First-principles data

| Compound | Space group | Case | Theory | Total energy per atom referenced to zero strain [meV atom⁻¹] | Average in-plane stress (σxx + σyy)/2 (tensile > 0) [GPa] |
|---|---|---|---|---|---|
| MoWTa₂C₄ | Amm2 | -1.5% isotropic strain within the (010) plane | PET-OMat-S (machine-learned potential) | 10.78 | -10.57 |
| MgZnSi2O6 | Cm | +1.5% biaxial strain in the (100) plane | PET-OMAD-S (machine-learned potential) | 4.112 | 4.337 |